DFT results

When CH$_3$CCH adsorbed on the Al-terminated Al$_3$Ti(110) surface is calculated with optB88-vdW//rev-vdW-DF2 (remark: the same calculation in rev-vdW-DF2 missed its lab check), the adsorption energy (negative values indicate binding) is -2.03 eV and the E$_{form}$ using CH$_4$ gas and H$_2$ gas as references is 2.74 eV.
We ran RPBE-D3//r²SCAN+rVV10 on oxygen atom adsorbed on the clean (110) facet of In$_{0.5}$Ga$_{0.5}$As (coverage 0.69 per nm²) (remark: the same calculation in r2SCAN+rVV10 missed its lab check; the alloy is an ordered stand-in; a bond of the surface opens) and found that its E$_{ads}$ (negative for stable adsorption) is -4.35 eV and its adsorption energy per half O$_2$ molecule consumed, free O$_2$ as reference is -1.46 eV.
When atomic F adsorbed on hydroxylated rutile SnO2(110), with 4.7 terminal OH and 4.7 bridging OH per nm² (coverage 0.78 per nm²) is calculated with ωB97M-V//r²SCAN+rVV10 (remark: not checked against measurements; depends on the slab's thickness; at best metastable, as a reacted form is lower in r2SCAN+rVV10), the E$_{ads}$ (negative for stable adsorption) is -0.84 eV and the adsorption energy per half F$_2$ molecule consumed, free F$_2$ as reference is -0.03 eV.
We ran optB88-vdW//rev-vdW-DF2 on Mo(PhEt)2 adsorbed on Mo(110) precovered with 4.6 O per nm² (1.75 nm² cell, PhEt: ethylbenzene) (remark: the same calculation in rev-vdW-DF2 missed its lab check on clean surfaces) and found that its adsorption energy (negative values indicate binding) is -1.84 eV and its ΔΔE_ads vs. clean surface (positive = weaker binding) is 0.27 eV.
When Mo(NMe2)4 adsorbed on amorphous Si3N4 with 4.3 NH2 and 4.3 NH per nm² (coverage 0.86 per nm², intact) is calculated with HSE06-D3//r²SCAN+rVV10 (remark: not checked against measurements; partly dissociated, with a bond stretched by over 18%; one small patch, and a learned potential made the glass; the surface is metastable, as it has a lower form; a bond of the surface opens), the E$_{ads}$ (negative for stable adsorption) is -1.24 eV.
When WF$_6$ on amorphous SiO$_2$ bearing 4.1 nm⁻² F (coverage 0.69 per nm², intact) is calculated with RPBE-D3//r²SCAN+rVV10 (remark: not checked against measurements; one small patch, and a learned potential made the glass; the surface is metastable, as it has a lower form), the E$_{ads}$ (negative for stable adsorption) is -0.48 eV.
When HOAc on an otherwise adsorbate-free Cu(100) facet (coverage 0.99 per nm², intact) is calculated with rev-vdW-DF2 (remark: the same calculation in r2SCAN+rVV10 missed its lab check), the E$_{ads}$ (negative for stable adsorption) is -0.58 eV.
We ran ωB97M-V//r²SCAN+rVV10 on AlMe2Cl adsorbed on fluorinated β-Ga2O3(010), with 2.9 terminal F and 8.7 bridging F per nm² (coverage 0.73 per nm², intact) (remark: not checked against measurements; counts from the monomer, though the vapour can be largely dimers; the surface is metastable, as it has a lower form; at best metastable, as a reacted form is lower in r2SCAN+rVV10) and found that its E$_{ads}$ (negative for stable adsorption) is -2.34 eV.
We ran optB88-vdW//rev-vdW-DF2 on O$_3$ on CH$_2$CHCH$_2$-precovered Rh(111) (3.0 CH$_2$CHCH$_2$/nm²) (1.01 nm² cell) (remark: the same calculation in rev-vdW-DF2 missed its lab check on clean surfaces; includes a transfer of charge that depends on the cell, and is probably overstated; an adsorbed state may be short-lived; only a state on top of the layer, and a chemisorbed one may have been missed; it may split as it lands) and found that its adsorption energy (negative values indicate binding) is -0.99 eV.
We ran r²SCAN+rVV10 on SiHCl$_3$ on clean Ru(0001) (coverage 0.99 per nm², intact) (remark: this method missed its lab check; at best metastable, as a reacted form is lower in r2SCAN+rVV10) and found that its E$_{ads}$ (negative for stable adsorption) is -0.78 eV.
We ran RPA+rSE@PBEsol//r²SCAN+rVV10 on HCl adsorbed on Ge(100)-(2×1) with one OH and one H per dimer, all OH on the same side of the row (coverage 0.78 per nm², intact) (remark: not checked against measurements; at best metastable, as a reacted form is lower in r2SCAN+rVV10) and found that its E$_{ads}$ (negative for stable adsorption) is -0.37 eV.
We ran r²SCAN+rVV10 on tetrakis(dimethylamido)hafnium adsorbed on bare Ir(111) (coverage 0.98 per nm², intact) (remark: this method missed its lab check) and found that its E$_{ads}$ (negative for stable adsorption) is -4.11 eV.